ScAlTe₃ (space group No. 40) (scheme: MBD-FI, parts: layers) was studied in HSE06+TS (on r2SCAN+rVV10's structures, with its gain from restacking), where its exfoliation energy in HSE06+TS equals 18.9 meV/Å².